Simulation summary

1. MgZn$_2$Ga$_5$ (space group No. 71): DFT (r2SCAN) energy of formation 0.1 eV/atom
2. Sr2LaNbO6 (space group P21/c): DFT (r2SCAN) energy of formation -3.3 eV/atom
3. La$_6$Pt$_{13}$Zn$_4$ (space group No. 229): DFT (r2SCAN) energy of formation -1.1 eV/atom
4. BaLaBiCuO$_5$ (space group No. 99): r2SCAN+U energy of formation -2.2 eV/atom
5. monoclinic ThCs3Br7 (space group #8): r2SCAN+rVV10 energy of formation -2.0 eV/atom
6. CrFe$_4$Pt (space group No. 216): DFT (r2SCAN) energy of formation -0.1 eV/atom
7. TiPdZn$_6$ (space group No. 123): DFT (r2SCAN) energy of formation -0.3 eV/atom
8. MgFeAlCr$_3$O$_8$ (space group No. 1): r2SCAN+U energy of formation -2.6 eV/atom
9. SrCaIr4 (space group F-43m): DFT (r2SCAN) energy of formation -0.4 eV/atom
10. RbTlMgBr$_6$ (space group No. 149): r2SCAN+rVV10 energy of formation -1.3 eV/atom
11. Y$_2$Co$_4$InGe$_3$ (space group No. 115): DFT (r2SCAN) energy of formation -0.4 eV/atom
12. Sc$_6$Ru$_5$Al$_7$ (space group No. 193): DFT (r2SCAN) energy of formation -0.7 eV/atom
13. TiRhIr$_6$ (space group No. 225): DFT (r2SCAN) energy of formation -0.4 eV/atom
14. YRh$_6$P$_4$ (space group No. 174): DFT (r2SCAN) energy of formation -1.0 eV/atom
15. CoPtBe2 (space group Fm-3m): DFT (r2SCAN) energy of formation -0.6 eV/atom
16. La2Ag2Sn3 (space group Cmcm): DFT (r2SCAN) energy of formation -0.7 eV/atom